Q: What does r²SCAN+U give for Ni$_2$P$_2$O$_7$ [No. 15]?
A: The shear modulus is 51 GPa and the Young's modulus is 127 GPa.

Task: estimate the DFT-r2SCAN result for Na4CdOF4 [I4/mmm].
Answer: electronic dielectric permittivity ε$_{el}$ (r2SCAN meta-GGA) 2.50

Task: estimate the HSE06 fit to orders result for Na$_2$Ti$_7$V$_2$TcO$_{22}$ [No. 148] (transition: Néel).
Answer: Weiss temperature θ from exchange constants fitted to HSE06 spin-configuration energies -782 K

Task: estimate the spin-polarised G0W0@HSE06 (with r²SCAN+U's spin-orbit coupling added) result for VSbO$_4$ [No. 109] (start: HSE06).
Answer: SOC-corrected G₀W₀ bandgap (HSE06 starting point) 2.16 eV, CBM spin splitting (G0W0+SOC, HSE06 starting point) 0.27 eV and onset of unoccupied d states measured from E$_C$ (G0W0+SOC, HSE06 starting point) 1.14 eV

Task: estimate the DFT-r2SCAN result for WP (110) [No. 109].
Answer: WF 4.68 eV

Q: What does DFT-r2SCAN give for Cs$_3$CdO$_2$(NO$_3$) [No. 2]?
A: The E$_{form}$ is -1.12 eV/atom.

Task: estimate the r²SCAN+rVV10 result for TbTiVN$_4$ [No. 2].
Answer: mass density 5.51 g/cm³ and E$_{compound}$ − E$_{competing}$ phases 27 meV per atom

Task: estimate the r²SCAN+rVV10 result for CoMn$_2$S$_3$ [No. 36].
Answer: calculated minimum direct band gap 0.90 eV

Task: estimate the r²SCAN+rVV10 result for YCuS$_2$ [No. 14].
Answer: net magnetic moment μ 0.00 μB per atom

Task: estimate the r²SCAN+rVV10 result for the (211) surface of K2BaSnTe4 [I-42m].
Answer: surface energy 0.42 J m-2

Task: estimate the DFT-r2SCAN result for Ta$_2$Fe$_3$Ge [No. 194].
Answer: shear modulus 104 GPa and Young's modulus 265 GPa

Task: estimate the r²SCAN+U result for YCoMnO$_5$ [No. 55].
Answer: net magnetic moment μ 0.00 μB per atom

Q: What does DFT-r2SCAN give for MgGa$_2$O$_2$ [No. 141]?
A: The net magnetic moment μ is 0.00 μB per atom.

Q: What does DFT-PBEsol give for Ni$_3$Pd$_5$Ag (109) [No. 107]?
A: The surface energy is 1.72 J m-2.

Q: What does r²SCAN+rVV10 give for In$_2$SiSe$_5$ [No. 7]?
A: The mass density is 4.83 g/cm³, the E$_{compound}$ − E$_{competing}$ phases is 8 meV per atom and the cohesion energy is 3.55 eV/atom.

Q: What does r²SCAN+rVV10 give for YPSe3 [P21]?
A: The mass density is 4.68 g/cm³, the E$_{compound}$ − E$_{competing}$ phases is 75 meV per atom and the cohesion energy is 4.28 eV/atom.

Q: What does r²SCAN+rVV10 give for CdI$_2$Cl$_3$ [No. 2]?
A: The incompressibility is 14 GPa.

Task: estimate the DFT-r2SCAN result for Ba3RuNb4O15 [P4/mbm].
Answer: net magnetic moment μ 0.00 μB per atom

Q: What does r²SCAN+rVV10 give for Mn$_2$TeCl$_2$ [No. 72]?
A: The incompressibility is 24 GPa.

Task: estimate the DFT-r2SCAN result for FeIn$_2$Te$_4$ [No. 8] (remark: the magnetic order is undecided).
Answer: net magnetic moment μ 0.19 μB per atom

Task: estimate the DFT-r2SCAN result for V$_3$In$_2$Sn$_5$ [No. 26].
Answer: cell volume per atom 22.2 Å³/atom

Q: What does DFT-r2SCAN give for AgHg$_6$InSi$_4$O$_4$F$_{24}$ [No. 1]?
A: The cell volume per atom is 12.2 Å³/atom.

Q: What does r²SCAN+rVV10 give for NiTeSe$_5$ [No. 11]?
A: The net magnetic moment μ is 0.00 μB per atom.

Q: What does r²SCAN+rVV10 give for anti-K2NiF4-type Ba$_4$As$_2$O (110)?
A: The surface energy is 0.56 J m-2.

Task: estimate the DFT-r2SCAN result for TiAu6 [C2/m].
Answer: cell volume per atom 17.3 Å³/atom

Task: estimate the DFT-r2SCAN result for TaGaC [No. 129].
Answer: mass density 9.64 g/cm³, E$_{compound}$ − E$_{competing}$ phases 236 meV per atom, cohesion energy 6.36 eV/atom and N(E$_F$) 0.22 per eV per atom

Q: What does r²SCAN+U give for La$_4$Ni$_3$O$_8$ [No. 139] (remark: not an altermagnet)?
A: The transport spin polarization for the optimal current direction is 0.00 %, the maximum altermagnetic spin splitting is 0.00 eV and the average altermagnetic spin splitting is 0.000 eV.

Task: estimate the DFT-PBEsol result for MnFeB [P63mc].
Answer: E$_{form}$ -0.12 eV/atom

Q: What does DFT-r2SCAN give for CuZnO$_2$ [No. 12]?
A: The mass density is 6.69 g/cm³, the E$_{compound}$ − E$_{competing}$ phases is 96 meV per atom and the cohesion energy is 3.87 eV/atom.

Q: What does DFT-r2SCAN give for ZrMn$_2$Ru$_3$ (0001) [No. 164]?
A: The WF is 3.96 eV.

Q: What does DFT-r2SCAN give for AlSi [No. 51]?
A: The mass density is 2.52 g/cm³, the E$_{compound}$ − E$_{competing}$ phases is 48 meV per atom, the cohesion energy is 4.08 eV/atom and the N(E$_F$) is 0.20 per eV per atom.

Q: What does DFT-r2SCAN give for MgGa$_2$C$_2$ [No. 11]?
A: The mass density is 4.02 g/cm³, the E$_{compound}$ − E$_{competing}$ phases is 55 meV per atom, the cohesion energy is 4.56 eV/atom and the N(E$_F$) is 0.18 per eV per atom.